Computed values

Task: estimate the GFN1-xTB (tight binding) result for SnSi₂Ge₃ (space group P3m1).
Answer: elastic constant C44 26.12 GPa, Poisson's ratio (Hill average) 0.308, Vickers hardness (empirical estimate) 4.660 GPa, longitudinal speed of sound in a polycrystal 5.006 km/s, transverse speed of sound in a polycrystal 2.638 km/s and elastic Debye temperature 302.3 K

Task: estimate the DFT-PBEsol result for Ti₃Ru (space group Fm3̄m).
Answer: elastic constant C44 45.92 GPa, Poisson's ratio (Hill average) 0.369, longitudinal speed of sound in a polycrystal 5.833 km/s, transverse speed of sound in a polycrystal 2.657 km/s and elastic Debye temperature 361.7 K

Q: What does PET-OMAD-S (machine-learned potential) give for YCu3P (space group I4mm)?
A: The elastic constant C44 is 59.70 GPa, the Poisson's ratio (Hill average) is 0.302, the longitudinal speed of sound in a polycrystal is 5.193 km/s, the transverse speed of sound in a polycrystal is 2.768 km/s and the elastic Debye temperature is 375.0 K.

Q: What does PET-MAD-S 1.6 (machine-learned potential) give for Cs₂K₂BeAs₂ (space group R3̄m)?
A: The elastic constant C44 is 2.57 GPa and the Poisson's ratio (Hill average) is 0.350.

Task: estimate the SevenNet-l3i5 (machine-learned potential) result for Sc₂ZnIn (space group P4/mmm).
Answer: elastic constant C44 26.64 GPa, Poisson's ratio (Hill average) 0.373, longitudinal speed of sound in a polycrystal 3.986 km/s, transverse speed of sound in a polycrystal 1.795 km/s and elastic Debye temperature 219.2 K

Q: What does PET-OMat-S (machine-learned potential) give for ScRhCuSi₂ (space group I4̄m2)?
A: The elastic constant C44 is 66.55 GPa, the Poisson's ratio (Hill average) is 0.337, the longitudinal speed of sound in a polycrystal is 5.902 km/s, the transverse speed of sound in a polycrystal is 2.926 km/s and the elastic Debye temperature is 395.1 K.

Q: What does DFT-PBEsol give for MgRh₂Si (space group Fm3̄m)?
A: The elastic constant C44 is 84.99 GPa, the Poisson's ratio (Hill average) is 0.327, the longitudinal speed of sound in a polycrystal is 6.120 km/s, the transverse speed of sound in a polycrystal is 3.103 km/s and the elastic Debye temperature is 439.3 K.

Q: What does PET-OMAD-S (machine-learned potential) give for Mg₃SnS₄ (space group P4/mmm)?
A: The elastic constant C44 is 32.72 GPa, the Poisson's ratio (Hill average) is 0.253, the longitudinal speed of sound in a polycrystal is 5.941 km/s, the transverse speed of sound in a polycrystal is 3.416 km/s and the elastic Debye temperature is 421.6 K.

Task: estimate the PET-MAD-S 1.6 (machine-learned potential) result for YAu₂Ga₃ (space group P6/mmm).
Answer: elastic constant C44 11.32 GPa, Poisson's ratio (Hill average) 0.410, longitudinal speed of sound in a polycrystal 3.473 km/s, transverse speed of sound in a polycrystal 1.357 km/s and elastic Debye temperature 172.2 K

Q: What does PET-MAD-S 1.6 (machine-learned potential) give for RbAlTe₂ (space group I4/mcm)?
A: The elastic constant C44 is 10.82 GPa, the Poisson's ratio (Hill average) is 0.251, the longitudinal speed of sound in a polycrystal is 2.856 km/s, the transverse speed of sound in a polycrystal is 1.648 km/s and the elastic Debye temperature is 167.1 K.

Task: estimate the PET-OMAD-S (machine-learned potential) result for VTa₄HfC₆ (space group P3̄m1).
Answer: elastic constant C44 209.3 GPa, Poisson's ratio (Hill average) 0.253, longitudinal speed of sound in a polycrystal 6.262 km/s, transverse speed of sound in a polycrystal 3.599 km/s and elastic Debye temperature 539.0 K

Q: What does EAM (force field) give for Fe₂Co₂Al (space group R3̄m)?
A: The elastic constant C44 is 59.12 GPa, the Poisson's ratio (Hill average) is 0.307, the longitudinal speed of sound in a polycrystal is 5.850 km/s, the transverse speed of sound in a polycrystal is 3.090 km/s and the elastic Debye temperature is 448.2 K.

Q: What does PET-OMAD-S (machine-learned potential) give for TiRuIrSn (space group I4̄m2)?
A: The elastic constant C44 is 110.7 GPa, the Poisson's ratio (Hill average) is 0.294, the longitudinal speed of sound in a polycrystal is 5.330 km/s, the transverse speed of sound in a polycrystal is 2.878 km/s and the elastic Debye temperature is 385.2 K.

Task: estimate the SevenNet-0 (machine-learned potential) result for HfZr₂Rh (space group P4/mmm).
Answer: elastic constant C44 11.50 GPa, Poisson's ratio (Hill average) 0.441, longitudinal speed of sound in a polycrystal 3.820 km/s, transverse speed of sound in a polycrystal 1.244 km/s and elastic Debye temperature 154.2 K

Q: What does PET-OMat-S (machine-learned potential) give for ZnPbAs2 (space group R3m)?
A: The elastic constant C44 is 16.45 GPa, the Poisson's ratio (Hill average) is 0.297, the longitudinal speed of sound in a polycrystal is 3.408 km/s, the transverse speed of sound in a polycrystal is 1.830 km/s and the elastic Debye temperature is 201.3 K.

Task: estimate the DFT (LDA) result for TiCu2Zn (space group Fm-3m).
Answer: elastic constant C44 114.6 GPa and Poisson's ratio (Hill average) 0.333

Q: What does PET-OMAD-S (machine-learned potential) give for BAl₆Sb₆As (space group R3m)?
A: The elastic constant C44 is 26.29 GPa, the Poisson's ratio (Hill average) is 0.274, the Vickers hardness (empirical estimate) is 4.406 GPa, the longitudinal speed of sound in a polycrystal is 4.631 km/s, the transverse speed of sound in a polycrystal is 2.584 km/s and the elastic Debye temperature is 287.1 K.

Q: What does SevenNet-l3i5 (machine-learned potential) give for ordered Zn₀.₅Hg₀.₅Se (space group P3m1)?
A: The elastic constant C44 is 13.18 GPa, the Poisson's ratio (Hill average) is 0.355, the longitudinal speed of sound in a polycrystal is 3.240 km/s, the transverse speed of sound in a polycrystal is 1.535 km/s and the elastic Debye temperature is 171.0 K.

Q: What does PET-OMAD-S (machine-learned potential) give for RbAgTe (space group P6̄m2)?
A: The elastic constant C44 is 9.28 GPa, the Poisson's ratio (Hill average) is 0.263, the longitudinal speed of sound in a polycrystal is 2.879 km/s, the transverse speed of sound in a polycrystal is 1.632 km/s and the elastic Debye temperature is 167.3 K.

Task: estimate the PET-OMat-S (machine-learned potential) result for Al4PAs3 (space group P-4m2).
Answer: elastic constant C44 52.83 GPa, Poisson's ratio (Hill average) 0.257, Vickers hardness (empirical estimate) 6.215 GPa, longitudinal speed of sound in a polycrystal 6.170 km/s, transverse speed of sound in a polycrystal 3.529 km/s and elastic Debye temperature 411.4 K

Q: What does MACE-MPA-0 (machine-learned potential) give for IrRuGe₄ (space group P4/mmm)?
A: The elastic constant C44 is 24.43 GPa, the Poisson's ratio (Hill average) is 0.438, the longitudinal speed of sound in a polycrystal is 4.177 km/s, the transverse speed of sound in a polycrystal is 1.393 km/s and the elastic Debye temperature is 182.4 K.

Task: estimate the PET-OMAD-S (machine-learned potential) result for Pb₄CdTe₅ (space group R3̄m).
Answer: elastic constant C44 26.27 GPa, Poisson's ratio (Hill average) 0.332, longitudinal speed of sound in a polycrystal 2.797 km/s, transverse speed of sound in a polycrystal 1.402 km/s and elastic Debye temperature 147.4 K

Task: estimate the PET-OMAD-S (machine-learned potential) result for Ba2CuZnGe2 (space group P-6m2).
Answer: elastic constant C44 23.14 GPa, Poisson's ratio (Hill average) 0.281, longitudinal speed of sound in a polycrystal 3.594 km/s, transverse speed of sound in a polycrystal 1.983 km/s and elastic Debye temperature 222.2 K

Task: estimate the PET-OMAD-S (machine-learned potential) result for Ag2CuAsS4 (space group I-4).
Answer: elastic constant C44 23.22 GPa, Poisson's ratio (Hill average) 0.390, longitudinal speed of sound in a polycrystal 4.285 km/s, transverse speed of sound in a polycrystal 1.822 km/s and elastic Debye temperature 224.8 K